DFT results

Q: What does MS1 give for substitutional Cd on the Ru site (Cd_Ru) in cubic Ru3Sn7 [Im-3m] (1 in 12) (remark: doubtful: it includes the strain energy of another functional's geometry)?
A: The substitution energy is 1.00 eV.

Task: estimate the PBEsol result for orthorhombic FeIrCo4(110) surface [Pmmm] (6.2 Å film) (remark: not the ground state).
Answer: total magnetic moment per atom 1.53 μB/atom

Q: What does HSE12 give for CsCl-type RuSi?
A: The density of states within about 0.4 eV of the Fermi energy is 0.098 states/eV per atom.

Q: What does PBEsol give for a thin film exposing the (001) face of ZrS2 (about 13 Å thick)?
A: The cell parameter a is 7.282 Å, the b lattice parameter is 7.282 Å, the mean nearest-neighbour distance is 2.494 Å and the thickness excluding van der Waals radii is 10.66 Å.

Q: What does PBEsol give for IrSbP [P21/c]?
A: The atomic volume is 18.4 Å³/atom.

Task: estimate the MACE-MPA-0 (machine-learned potential) result for rhombohedral Ba2Pt6AlP(11-20) surface [R-3m] (9.8 Å film).
Answer: E_surf 0.96 J/m²

Task: estimate the PBEsol result for a (11-20) film of La2NiCuO6 (about 11 Å thick, with N for the outermost O).
Answer: WF 5.23 eV

Q: What does PBEsol give for Cu substituting for Fe in Co2FeAl [Fm-3m] (12.5% Cu)?
A: The cell parameter a is 5.619 Å, the mean dopant-site bond length (CN = 8) is 2.474 Å and the atomic volume change ΔΩ/Ω0 is -0.406 %.